Simulation summary

* Th3IrO4H5 (P4/mbm): r2SCAN+rVV10 computed band gap volume deformation potential 1.05 eV, dE_g/dP -7.0 meV per GPa, computed direct-gap volume deformation potential aV 0.77 eV